Q: What does HSE06 give for Sn(PO4)F (C2/c, no. 15)?
A: The calculated E_g is 5.05 eV.